Calculated properties

hybrid DFT (HSE06) run on O6 Rh1 Ru1 Sn1 [P42nm, no. 102] finished: calculated direct gap Eg^dir = 1.30 eV